DFT results

Q: What does HISS give for a pair made of an As substitutional and interstitial Si in diamond cubic silicon (overall spin moment 0 μB when the defect charge is +1, 1 μB when it is 0) (remark: it has rearranged away from the named sites)?
A: The mass-weighted displacement ΔQ between the charge states (+1/0) is 7.53 amu^½ Å and the largest displacement of an atom between the charge states (+1/0) is 0.69 Å.

Task: estimate the HISS result for Sn on Hf's site next to Ta on Hf's site in monoclinic HfO2 (space group P21/c) (net spin 1 μB at charge 0 and 0 μB at charge -1) (remark: one charge is never the lowest (negative U)).
Answer: mass-weighted displacement ΔQ between the charge states (0/-1) 1.96 amu^½ Å and largest displacement of an atom between the charge states (0/-1) 0.19 Å

Q: What does hybrid DFT (HSE06) give for interstitial Cu in corundum (alumina) (M_tot = 1 μ_B at q = 0, M_tot = 0 μ_B at q = -1, metastable state at q = -1) (remark: one charge is never the lowest (negative U))?
A: The mass-weighted displacement ΔQ between the charge states (0/-1) is 4.51 amu^½ Å and the largest displacement of an atom between the charge states (0/-1) is 0.43 Å.

Q: What does HISS give for a pair made of a missing Si atom and interstitial O in 4H-silicon carbide (at the k site of the Si sublattice, magnetization 1 μB (charge state -1) and 0 μB (charge state -2), metastable geometry in charge state -1) (remark: the same atoms are lower as another defect)?
A: The mass-weighted displacement ΔQ between the charge states (-1/-2) is 0.85 amu^½ Å and the largest displacement of an atom between the charge states (-1/-2) is 0.08 Å.